Computed values

We ran PW91 on Ag1 Au1 S1 Se1 (R3m) (remark: doubtful: it includes the strain energy of another functional's geometry) and found that its formation enthalpy is 0.14 eV/atom.

We ran r²SCAN on Hf1 O8 Sn3 (P3m1) (remark: doubtful: it includes the strain energy of another functional's geometry) and found that its formation enthalpy is -1.91 eV/atom.

We ran PBE+D3(BJ)-ATM on C2 Hf1 N4 Ru1 Ti4 (C2) and found that its formation enthalpy is -1.18 eV/atom.

When C4 Hf3 Ti1 (P4/mmm) is calculated with PET-MAD-S 1.6 (machine-learned potential), the formation enthalpy is -1.07 eV/atom.